At the DFT-r2SCAN level, an O vacancy next to 2 substitutional N on 2 neighboring O sites, near the interface of amorphous HfO2 on amorphous In2O3 (depth in a-In2O3 = 1.3 Å, relative to interface 1) (remark: one site in one model; shallow levels aren't counted; the defect moves or rebonds away from this site; a more oxidized form may be more stable) shows an energetically favored charge state with the Fermi level at the top of the valence band of amorphous In2O3 of 6 e and a stable defect charge for the Fermi level at the bottom of the conduction band of amorphous In2O3 of 5 e.